Simulation summary

Task: estimate the N12 result for a Sb-for-Se substitution in CdRb$_{2}$Se$_{2}$O$_{6}$ (R$\bar{3}$m) (1/6 substitution).
Answer: net spin magnetization integrated over the cell 1.002 Bohr magnetons and max. atomic spin moment m$_{s}$ 0.186 Bohr magnetons

Q: What does GGA-PBEsol give for a neutral Pd vacancy defect (9-fold site) in palladium silicide (P4/nmm) (cell size N$_{atoms}$ = 24)?
A: The DOS within ~0.4 eV of E$_{F}$ is 0.214 states/eV per atom.